DFT results

Compound  System  Theory  Remark  Result
gas-phase reaction SH → S + H  -  CCSD(T)//PBE0-D3(BJ)  not checked against measurements  bond strength as the dissociation enthalpy at T = 298 K 348.8 kJ/mol
atomic O adsorbed on Ru/Si-terminated CsCl-type RuSi(110)  -  optB88-vdW//rev-vdW-DF2  the same calculation in rev-vdW-DF2 missed its lab check  ΔEf [H₂O(g)/H₂(g) reference] -0.33 eV
pristine (0001) facet of Ru  ordered monolayer of the phosphonic acid C12H11O3P (R-PO(OH)2 → RPO3H* + ½ H2, R = biphenyl-4-yl), surface density 3.17 molecules per nm², 1 in each cell  r2SCAN+rVV10 on rev-vdW-DF2 geometries  this kind of calculation missed its lab check; such changes were mostly too negative  ΔΦ -1.53 eV
β-Si3N4(0001) with 6.0 OH and 6.0 NH per nm², carrying the product of O-H* + MoCl5 → O-MoCl4* + HCl  reaction MoCl4* + H2 → MoHCl3* + HCl, A = 1.50 nm², P = 10 Pa  transition-state theory on HSE06-D3(BJ)//r2SCAN+rVV10  not checked against measurements; the precursor's own reaction is doubtful; the slab has a lower form  log₁₀ of the net reaction rate per surface site (s⁻¹) at 150 °C, side reactions ignored -9.1; log₁₀ of the net reaction rate per surface site (s⁻¹) at 250 °C, side reactions ignored -7.0; log₁₀ of the net reaction rate per surface site (s⁻¹) at 350 °C, side reactions ignored -5.6; log₁₀ of the net reaction rate per surface site (s⁻¹) at 450 °C, side reactions ignored -4.5